Sb2SeS2 [Pnma]
functional: r2SCAN+rVV10
density: 5.05 g/cm3
formation energy ΔE_cp relative to the most competing phases: 8 meV per atom
atomisation energy per atom: 3.19 eV/atom